First-principles data

Q: What does r2SCAN+D4+SOC give for Cd4STe3 [I-42m, no. 121]?
A: The E_f is -0.6 eV/atom.

Q: What does r2SCAN+rVV10 give for MgIn2Se4 [R-3m] (remark: doubtful: it includes the strain energy of another functional's geometry)?
A: The E_f is -0.9 eV/atom.

In experiments on Pd3Si (Pnma), the formation enthalpy is -252.3 kJ/mol.
Task: estimate the OFR2 result for Pd3Si [Pm-3m, no. 221].
Answer: E_f -0.4 eV/atom

Q: What does PET-OMat-S (machine-learned potential) give for Au4Rh3Pt2 [Fmm2, no. 42]?
A: The E_f is 0.1 eV/atom.

Q: What does r²SCAN give for Zr3Sb2O3 [Cmcm, no. 63]?
A: The E_f is -1.9 eV/atom.

Task: estimate the SevenNet-0+D3(BJ) (machine-learned potential) result for HgRbCsTe [F-43m, no. 216].
Answer: E_f -0.7 eV/atom

Task: estimate the WC result for Al3P2As [P3m1, no. 156].
Answer: E_f -0.5 eV/atom

Q: What does BEEF-vdW give for CdPbTe2 [R3m]?
A: The E_f is -0.3 eV/atom.

Task: estimate the PET-OMat-S (machine-learned potential) result for vanadium diarsenide (VAs2) [P6422, no. 181].
Answer: E_f 0.0 eV/atom

Task: estimate the vdW-DF-cx result for TaNiO4 [I-4m2, no. 119].
Answer: E_f -2.1 eV/atom

Task: estimate the PBEsol result for Cd4SSe3 [Pm, no. 6].
Answer: E_f -0.6 eV/atom

Task: estimate the r²SCAN result for Ga2In5P5As2 [R3m, no. 160].
Answer: E_f -0.4 eV/atom

Task: estimate the PBEsol result for Sn3S5Se [P3m1] (remark: doubtful: it includes the strain energy of another functional's geometry).
Answer: E_f -0.1 eV/atom

Task: estimate the HSE06 result for Ga4Al [C2/m].
Answer: E_f 0.1 eV/atom

Q: What does HSE06 give for Cs2RbGaF6 [R-3] (remark: doubtful: it includes the strain energy of another functional's geometry)?
A: The E_f is -2.9 eV/atom.

Q: What does vdW-DF2 give for ZnMoTi2 [Fm-3m, no. 225]?
A: The E_f is -0.1 eV/atom.

Task: estimate the r2SCAN+SOC result for W2ZrHfGe2 [I4mm, no. 107].
Answer: E_f -0.5 eV/atom

Task: estimate the optB88-vdW result for Co2Ge2STe3 [R3m, no. 160] (remark: doubtful: it includes the strain energy of another functional's geometry).
Answer: E_f -0.1 eV/atom

Task: estimate the HSE06 result for Al2ZrBa3O9 [P-3m1, no. 164].
Answer: E_f -2.7 eV/atom

Q: What does HSE06 give for Ag3Rb2FrSb2 [R-3m, no. 166]?
A: The E_f is -0.4 eV/atom.

Q: What does HSE06 give for AlIn2BN4 [Amm2, no. 38]?
A: The E_f is -0.2 eV/atom.

Q: What does WC give for HgMgS2 [Cm, no. 8] (remark: doubtful: it includes the strain energy of another functional's geometry)?
A: The E_f is -0.8 eV/atom.

Task: estimate the PBEsol result for Hg3MgSSe3 [Pm].
Answer: E_f -0.5 eV/atom

Q: What does PBEsol give for In5AsSb4 [Imm2, no. 44]?
A: The E_f is -0.1 eV/atom.

Task: estimate the HSE06 result for Ga2TaF8 [C2/m, no. 12] (remark: doubtful: it includes the strain energy of another functional's geometry).
Answer: E_f -2.6 eV/atom

Q: What does SevenNet-0 (machine-learned potential) give for IrCu2 [C2/m]?
A: The E_f is 0.2 eV/atom.

Task: estimate the optB88-vdW result for Al2Sc2Y3N7 [R-3m, no. 166] (remark: doubtful: it includes the strain energy of another functional's geometry).
Answer: E_f -1.7 eV/atom

Q: What does r²SCAN give for IrSiGe [Pmn21]?
A: The E_f is -0.3 eV/atom.

Q: What does PET-OMAD-S (machine-learned potential) give for BiNaSe2 [R3m, no. 160]?
A: The E_f is -0.7 eV/atom.

Q: What does r²SCAN give for Mg3ZrAg4 [P4/mmm]?
A: The E_f is -0.1 eV/atom.

Q: What does RPA@r2SCAN give for ScSrNaF6 [P312, no. 149]?
A: The E_f is -3.9 eV/atom.

Q: What does LDA give for CsHgBiBr3Cl3 [P1] (remark: doubtful: it includes the strain energy of another functional's geometry)?
A: The E_f is -1.2 eV/atom.